crystal, theory, remark, In–As stretching force constant for the 4 nearest As neighbors [eV/Å²]
zinc-blende indium arsenide, DFT (PBEsol), the host's gap nearly or wholly closes in this functional, 5.2